Simulation summary

When adsorbed OH on the rhodium (111) surface already bearing 1.9 methylcyclopentadienyl groups per square nanometer (in-plane cell area 1.57 nm²) is calculated with rev-vdW-DF2 (remark: this method missed its lab check on clean surfaces), the formation energy w.r.t. H₂O(g) + H₂(g) is -0.02 eV.
We ran rev-vdW-DF2 on WS₂ (P6₃/mmc, #194) (2H phase, stretched in the [2-1-10] direction, transverse and shear stresses relaxed) (remark: not checked against measurements; the structure may change to another form before the highest stress) and found that its engineering strain at the peak of the tensile stress–strain curve is 21.2 %.
We ran PBEsol ΔSCF on r²SCAN+rVV10 geometries on a C atom (in a molecule with no bond to the surface; bonded to H, C and N; 0.2 Å above the adsorbate-free surface's top heavy atom) of intact adsorbed imidazole on α-cristobalite SiO2(101) with 2.4 OSiMe3 and 2.4 OH per nm² (coverage 0.61 per nm²) (remark: its lab check passed, but had no case like this; one of several forms of this termination) and found that its C 1s binding energy (referenced to the vacuum level of the adsorbate-free surface, calibrated to one measured line) is 290.44 eV.
When an H atom (neighbours Zn at 1.60 Å (which has 3 O), Zn at 1.85 Å (4 O); nearest O at 2.58 and 2.74 Å) at an O vacancy holding two H (charge 0; as two H on metals; the missing O was bonded to 1 Ga and 2 Zn; nearest metals Ga at 1.9 Å, Zn at 1.9 Å, Zn at 2.1 Å, Zn at 3.1 Å and Ga at 3.3 Å) in amorphous In-Ga-Zn oxide (In:Ga:Zn = 1:1:2) is calculated with r2SCAN meta-GGA (remark: such values missed their lab check, which had only other elements; a learned potential made the glass), the C_Q (e²qQ/h) of ²H is 0.063 MHz and the EFG asymmetry parameter η is 0.36.
When gaseous RuH2Cl2 is calculated with PW6B95-D3(BJ)//ωB97X-D3(BJ) (remark: the singlet is spin-contaminated, so the true gap may be twice this), the singlet–triplet gap (ES − ET) is 31.1 kJ mol⁻¹.
We ran RPBE on an AsGaIn≡As• centre near the interface of Al₂O₃ on As-terminated In₀.₅Ga₀.₅As(001) (1.4 Å into the In0.5Ga0.5As from interface 2, the lower As-terminated (001) face of In0.5Ga0.5As against Al2O3, total charge 0, reaction: As-H + H2O → As-OH + H2) (remark: one path at one site in one model; an end point may not be fully relaxed; may include a change elsewhere in the stack; not checked against measurements) and found that its energy of the final configuration relative to an isolated uncharged passivated centre and one H₂O molecule in vacuum is 0.98 eV.
We ran harmonic transition-state theory on r²SCAN+rVV10//rev-vdW-DF2 on the reaction Ru(C6H6)(chd)* → Ru(C6H6)* + chd* on Ru(10-15) precovered with 5.9 O per nm² (1.69 nm² cell, chd: 1,3-cyclohexadiene) (remark: the same calculation in rev-vdW-DF2 missed its lab check on clean surfaces' barriers; the barrier may be far too high, as the path may not begin at the reactant's lowest pose; the layer rearranges into a higher form than its reference, and a lower one may exist; the search may have missed a lower arrangement of the layer; no saddle was found on the path; may be too fast, as any rise to the separated fragments isn't counted) and found that its log10(sr) at 300 °C, with sr the reactive sticking coefficient without blocking by the layer is 0.0.
When the band of the Si-H stretch of SiH bonded to three Si (one mode per cell) at the reacting site before the step Si-H* + SiPh(OMe)3 → Si-SiPh(OMe)2* + MeOH on H-terminated Si(100)-(2×1) (one H per dimer atom) (in-plane cell area of 1.2 nm²) is calculated with DFT (PBEsol) (remark: not checked against measurements), the IR intensity per cell with the field normal to the surface is 14 km/mol.
When an F atom (in F3S; bonded to S; F-S 1.67 Å) of reacted SF6 (split into F3S (on N), F (on N) and 2 × F (on Ga)) on pristine GaN (10-10) facet (1.01 nm⁻² coverage) is calculated with PBEsol ΔSCF on r²SCAN+rVV10 geometries (remark: its lab check passed, but had no case like this; other products may be lower), the F 1s binding energy (referenced to the vacuum level of the adsorbate-free surface, calibrated to one measured line) is 689.82 eV.
When the reaction Sc(CO)2* + 3 F* → Sc vacancy + ScF3(CO)2(g) at a top Sc atom (originally bonded to 6 F) on six-coordinated surface site of ScF₃(100) (surface area of 1.62 nm² per cell) is calculated with rev-vdW-DF2//r²SCAN+rVV10 (remark: not checked against measurements; a state may be metastable; includes a rearrangement of the surface; the vacancy's form may be peculiar to r2SCAN+rVV10), the energy required for desorption of the etch product is 2.90 eV.
We ran rev-vdW-DF2 on SiH₃N(CH₃)₂ on Si-terminated tetragonal WSi₂(112) with 8.0 preadsorbed Cl atoms per nm² (in-plane cell area 1.24 nm²) (remark: this method missed its lab check on clean surfaces; the surface itself rearranges; the layer has a lower arrangement that the search missed; may include a further rebuilding of the surface) and found that its ΔE_ads (negative for stable adsorption) is -0.42 eV.
When gaseous OsF6 (name: osmium hexafluoride) is calculated with binary-encounter-Bethe (BEB) theory on G0W0 levels//ωB97X-D3(BJ) (remark: not checked against measurements), the peak electron-impact TICS is 11.4 Å² and the incident electron energy at maximum ionization cross section is 117 eV.